First-principles data

| Crystal | Symmetry | System | Theory | Remark | Result |
|---|---|---|---|---|---|
| orthorhombic AuCuCd2Pb2 | F222 | - | DFT-LDA | doubtful | density of states within about 0.2 eV of the Fermi level 0.348 states/eV per atom |
| rhombohedral ordered Cd$_{0.4}$Zn$_{0.6}$Se | R3m | in the unit cell of Cd$_{2}$Zn$_{3}$S$_{5}$ | DFT-LDA | - | calculated band gap 1.00 eV |